First-principles data

With SCAN, we obtain for tetragonal RhPtIrAl3 [P4mm, no. 99] (remark: doubtful: it includes the strain energy of another functional's geometry) a formation energy from the elements of -1.22 eV per atom.

With DFT (PBEsol), we obtain for tetragonal KCd4Sb3 [P4/mmm, no. 123] a formation energy from the elements of -0.14 eV per atom.

With OFR2, we obtain for orthorhombic TaW2C2 [Immm, no. 71] a formation energy from the elements of -0.21 eV per atom.

With r2SCAN meta-GGA, we obtain for YScGe2O7 [C2] a formation energy from the elements of -2.81 eV per atom.

With DFT-LDA, we obtain for rhombohedral GeSb2S2Te2 [R3m, no. 160] a formation energy from the elements of -0.20 eV per atom.

With rMS-RPBEl, we obtain for tetragonal SrGaAlS4 [P4/nbm, no. 125] a formation energy from the elements of -1.30 eV per atom.

Calculations on monoclinic PdTa2S4Se2 [C2/m, no. 12] with SevenNet-l3i5 (machine-learned potential) (remark: doubtful: it includes the strain energy of another functional's geometry) yield a formation energy from the elements of -0.79 eV per atom.

With r2SCAN meta-GGA, we obtain for orthorhombic PdSn [Cmcm, no. 63] a formation energy from the elements of -0.42 eV per atom.

Calculations on MgPb3S2Se2 [R3m] with DFT (PBEsol) yield a formation energy from the elements of -0.72 eV per atom.

Calculations on cubic Y2PdAg [Fm-3m, no. 225] with DFT-LDA yield a formation energy from the elements of -0.61 eV per atom.

With MS-B86bl, we obtain for cubic LiNbRhIn [F-43m, no. 216] a formation energy from the elements of -0.41 eV per atom.

Calculations on tetragonal CuH2N [P-421m, no. 113] with DFT-LDA (remark: doubtful: it relaxed to a cell whose proportions differ from the given one's by over 8%) yield a formation energy from the elements of -0.11 eV per atom.

Calculations on FrCu3S2 [P-3m1] with DFT (PBEsol) yield a formation energy from the elements of -0.48 eV per atom.

Calculations on VCo3Al2 [P4/mmm] with HSE06 hybrid DFT yield a formation energy from the elements of -0.42 eV per atom.

Calculations on rhombohedral LiAg3TiSeS3 [R3m, no. 160] with r2SCAN meta-GGA yield a formation energy from the elements of -0.79 eV per atom.

With HSE06 hybrid DFT, we obtain for Ni2Ga2Si [P-3m1] a formation energy from the elements of -0.45 eV per atom.

Calculations on low-temperature orthorhombic sodium cyanide [Pmmn, no. 59] with DFT (PBEsol) yield a formation energy from the elements of -0.15 eV per atom. In experiments on NaCN (Fm-3m), the formation enthalpy is -94 kJ/mol, or -0.325 eV/atom (298 K).

Calculations on Lu3Pd6Ag2Au [C2/m] with r²SCAN+SOC yield a formation energy from the elements of -0.81 eV per atom.

With DFT-LDA, we obtain for monoclinic AgHBrI [Pm, no. 6] (remark: doubtful: it includes the strain energy of another functional's geometry) a formation energy from the elements of -0.31 eV per atom.

Calculations on rhombohedral Na2CdSnCl6 [R3, no. 146] with r2SCAN meta-GGA yield a formation energy from the elements of -1.57 eV per atom.

Calculations on orthorhombic ScHfIr2 [Cmmm, no. 65] with HSE06 hybrid DFT (remark: doubtful: it includes the strain energy of another functional's geometry) yield a formation energy from the elements of -1.15 eV per atom.

Calculations on Rh3Ga [Pm-3m] with HSE06 hybrid DFT yield a formation energy from the elements of -0.40 eV per atom.

With DFT (PBEsol), we obtain for Sc5InN6 [P2/m] a formation energy from the elements of -1.67 eV per atom.

With r²SCAN+rVV10, we obtain for tetragonal CaMoO4 (calcium molybdate) [I41/amd, no. 141] (remark: doubtful: it includes the strain energy of another functional's geometry) a formation energy from the elements of -2.77 eV per atom. Experimentally, CaMoO4 (tetragonal, I41/a) has a formation enthalpy of -1546 kJ/mol (298 K).

With r2SCAN meta-GGA, we obtain for A15 Nb3Ir a formation energy from the elements of -0.50 eV per atom.

Calculations on monoclinic Cu2Al2S3Te [C2, no. 5] with DFT (PBEsol) yield a formation energy from the elements of -0.67 eV per atom.

With DFT (PBEsol), we obtain for trigonal Be2PbS3 [P-3m1, no. 164] a formation energy from the elements of -0.48 eV per atom.

Calculations on tetragonal Ba4MgTe5 [I4/mmm, no. 139] with BLYP (remark: doubtful: it includes the strain energy of another functional's geometry) yield a formation energy from the elements of -1.62 eV per atom.

With DFT (PBEsol), we obtain for orthorhombic In2B3As2Sb3 [Imm2, no. 44] a formation energy from the elements of 0.34 eV per atom.

Calculations on hexagonal MoCoSi [P-62m, no. 189] with HSE06 hybrid DFT (remark: doubtful: it includes the strain energy of another functional's geometry) yield a formation energy from the elements of -0.23 eV per atom.

Calculations on monoclinic Cu4AlGaS6 [Cm, no. 8] with HSE06 hybrid DFT yield a formation energy from the elements of -0.60 eV per atom.

With r2SCAN meta-GGA, we obtain for tetragonal Rb2CaCl2Br2 [I4/mmm, no. 139] a formation energy from the elements of -2.39 eV per atom.